Computed values

formula & space group & theory & cell volume per atom [Å³ per atom] \\
\hline
DyMn4Al8 & I4/mmm & DFT-r2SCAN & 15.4 \\